Hf<sub>2</sub>Ti<sub>2</sub>NbC<sub>3</sub>N<sub>2</sub> in No. 44 by DFT-LDA (remark: doubtful: it includes the strain energy of another functional's geometry) => mixing enthalpy with respect to Imm2 Hf<sub>2</sub>Ti<sub>2</sub>NbN<sub>5</sub> and Imm2 Hf<sub>2</sub>Ti<sub>2</sub>NbC<sub>5</sub> -41.15 meV per atom
Hf<sub>2</sub>Ti<sub>2</sub>NbC<sub>2</sub>N<sub>3</sub> in No. 44 by r2SCAN+rVV10 (remark: doubtful: it includes the strain energy of another functional's geometry) => mixing enthalpy with respect to Imm2 Hf<sub>2</sub>Ti<sub>2</sub>NbN<sub>5</sub> and Imm2 Hf<sub>2</sub>Ti<sub>2</sub>NbC<sub>5</sub> -60.43 meV per atom